With scalar-relativistic Hartree-Fock, we obtain for a neutral Ne atom interacting with a neutral Kr atom in vacuum (lowest electronic state found, relative to the separated-atom limit) (remark: the same calculation in r2SCAN missed its lab check on noble gases' repulsion below 80 eV) an interaction potential at an internuclear distance of 1 Å of 65.61 eV, an interaction potential at an internuclear distance of 1.1 Å of 45.35 eV, an interaction potential at an internuclear distance of 1.2 Å of 32.76 eV, an interaction potential at an internuclear distance of 1.3 Å of 24.27 eV, an interaction potential at an internuclear distance of 1.4 Å of 18.04 eV and an interaction potential at an internuclear distance of 1.5 Å of 13.27 eV. With scalar-relativistic PBE0, we obtain for an isolated pair of neutral Ti and Mn atoms (lowest electronic state found, relative to the separate atoms) (remark: not checked against measurements) an interaction potential at an internuclear distance of 0.5 Å of 1026.5 eV, an interaction potential at an internuclear distance of 0.6 Å of 527.3 eV, an interaction potential at an internuclear distance of 0.7 Å of 278.7 eV, an interaction potential at an internuclear distance of 0.8 Å of 153.2 eV, an interaction potential at an internuclear distance of 0.9 Å of 87.06 eV and an interaction potential at an internuclear distance of 1 Å of 49.83 eV. Calculations on a neutral H atom interacting with a neutral W atom in vacuum (lowest electronic state found, relative to the separated-atom limit) with scalar-relativistic Hartree-Fock (remark: not checked against measurements; lacks spin-orbit coupling, which matters here) yield an interaction potential at an internuclear distance of 0.45 Å of 177.9 eV, an interaction potential at an internuclear distance of 0.5 Å of 131.6 eV, an interaction potential at an internuclear distance of 0.6 Å of 74.61 eV, an interaction potential at an internuclear distance of 0.7 Å of 44.04 eV, an interaction potential at an internuclear distance of 0.8 Å of 26.66 eV and an interaction potential at an internuclear distance of 0.9 Å of 16.21 eV. Calculations on a neutral Pd atom interacting with a neutral Os atom in vacuum (lowest electronic state found, relative to the separated-atom limit) with scalar-relativistic r²SCAN (remark: not checked against measurements) yield an interaction potential at an internuclear distance of 0.9 Å of 409.2 eV and an interaction potential at an internuclear distance of 1 Å of 246.3 eV. Calculations on a neutral Mo atom interacting with a neutral Ru atom in vacuum (lowest electronic state found, relative to the separated-atom limit) with scalar-relativistic r²SCAN (remark: not checked against measurements) yield an interaction potential at an internuclear distance of 1.3 Å of 35.36 eV, an interaction potential at an internuclear distance of 1.4 Å of 18.80 eV, an interaction potential at an internuclear distance of 1.5 Å of 8.754 eV, an interaction potential at an internuclear distance of 1.6 Å of 2.905 eV, an interaction potential at an internuclear distance of 1.8 Å of -1.942 eV and an interaction potential at an internuclear distance of 2 Å of -2.623 eV. Calculations on a neutral O atom interacting with a neutral Sb atom in vacuum (lowest electronic state found, relative to the separated-atom limit) with scalar-relativistic MP2 (remark: not checked against measurements) yield an interaction potential at an internuclear distance of 0.5 Å of 836.0 eV, an interaction potential at an internuclear distance of 0.6 Å of 470.1 eV, an interaction potential at an internuclear distance of 0.7 Å of 277.8 eV, an interaction potential at an internuclear distance of 0.8 Å of 171.6 eV, an interaction potential at an internuclear distance of 0.9 Å of 108.6 eV and an interaction potential at an internuclear distance of 1 Å of 67.74 eV. Calculations on an isolated pair of neutral W and Ir atoms (lowest electronic state found, relative to the separate atoms) with scalar-relativistic ωB97M-V (remark: not checked against measurements) yield an interaction potential at an internuclear distance of 0.45 Å of 7506.3 eV, an interaction potential at an internuclear distance of 0.5 Å of 5278.4 eV, an interaction potential at an internuclear distance of 0.6 Å of 2661.5 eV, an interaction potential at an internuclear distance of 0.7 Å of 1448.6 eV, an interaction potential at an internuclear distance of 0.8 Å of 822.8 eV and an interaction potential at an internuclear distance of 0.9 Å of 479.6 eV. With scalar-relativistic MP2, we obtain for a neutral Xe atom interacting with a neutral Lu atom in vacuum (lowest electronic state found, relative to the separated-atom limit) (remark: not checked against measurements) an interaction potential at an internuclear distance of 1.3 Å of 94.00 eV, an interaction potential at an internuclear distance of 1.4 Å of 65.70 eV, an interaction potential at an internuclear distance of 1.5 Å of 46.33 eV, an interaction potential at an internuclear distance of 1.6 Å of 32.60 eV, an interaction potential at an internuclear distance of 1.8 Å of 16.62 eV and an interaction potential at an internuclear distance of 2 Å of 8.595 eV.